DFT results

* Sr6PdPt (space group R-3): r²SCAN reflectance (450 nm) 45 %, reflectance (550 nm) 61 %, reflectance (633 nm) 67 %, reflectance (650 nm) 67 %
* BaLaIn (space group P4/nmm, No. 129): r²SCAN mean Bader charge (Ba) 1.08 e, mean Bader charge (La) 0.94 e, mean Bader charge (In) -2.03 e
* K₂ThSnS₄ (space group P2/m, No. 10): r²SCAN+rVV10 electrons per atom (filled shells, K 3p) 6.0, band centre from the valence band top (filled shells, K 3p) -13.89 eV, electrons per atom (filled shells, Th 6d) 2.3, electrons per atom (filled shells, Th 5f) 0.6, band centre from the valence band top (filled shells, Th 5f) -2.10 eV, electrons per atom (filled shells, Sn 5s) 1.9
* Ca4SnSb (space group P4/mmm): r²SCAN field gradient Vzz (Sb) -1.04 ×10²¹ V/m², field gradient's asymmetry (Sb) 0.00, quadrupole coupling size (Sb) 13.7 MHz, highest NQR line (Sb) 4.10 MHz
* BiVO₃F (space group P2₁/c, No. 14): r²SCAN+U Curie temperature 7.1 K, mean field temperature 18 K, Curie Weiss temperature 18 K, magnon bandwidth 17 meV, spin wave stiffness 15 meV Å², exchange stiffness 0.08 pJ/m
* C₈H₁₀N₂O₃ (space group Cc, No. 9): r²SCAN+rVV10 energy above hull 275 meV/atom, cohesive energy 4.73 eV/atom, density 1.45 g/cm³
* orthorhombic ZnSiN2 (space group Pna21): r²SCAN elastic constant (C44) 120 GPa, elastic constant (C55) 102 GPa, elastic constant (C66) 134 GPa
* Na₂TiO₃ (space group C2/c, No. 15): r²SCAN electron mass (at 2° from c) 2.1 m_e, electron mass (at 2° from the normal to the bc plane) 3.8 m_e, electron mass (along b) 4.4 m_e
* MnHf3Te8 (space group R-3m): r²SCAN+rVV10 magnetisation 0.11 T, spin polarisation at Fermi level 55 %
* MnPu₂N₂Te₂ (space group C2/m, No. 12): r²SCAN electrons per atom (filled shells, N 2p) 3.9, band centre from the Fermi level (filled shells, N 2p) -3.47 eV, electrons per atom (filled shells, Te 5s) 1.6, band centre from the Fermi level (filled shells, Te 5s) -11.19 eV, electrons per atom (filled shells, Te 5p) 4.3, band centre from the Fermi level (filled shells, Te 5p) -2.71 eV
* BaSn₃Sb₄ (space group Pnma, No. 62): r²SCAN+rVV10 electrons per atom (filled shells, Ba 5p) 6.0, band centre from the Fermi level (filled shells, Ba 5p) -13.82 eV, electrons per atom (filled shells, Sn 5s) 1.6, band centre from the Fermi level (filled shells, Sn 5s) -6.99 eV, electrons per atom (filled shells, Sn 5p) 2.3, band centre from the Fermi level (filled shells, Sn 5p) -3.20 eV
* HoCoSi2 (space group Cmcm): r²SCAN states at the Fermi level 0.44 per eV per atom
* AlSeBr₇ (space group Pc, No. 7): r²SCAN+rVV10 mean Bader charge (Al) 2.36 e, mean Bader charge (Se) 0.80 e, mean Bader charge (Br) -0.45 e
* C₆H₂₄Cl₆N₃Sb (space group P1̄, No. 2): HSE06 computed band gap 4.6 eV
* langasite-type La₃Ga₅ZrO₁₄: r²SCAN shifted to the HSE06 gap refractive index at 589 nm (across c) 1.92, refractive index at 589 nm (along c) 1.95
* In3CrO6 (space group R-3): HSE06 computed band gap 3.0 eV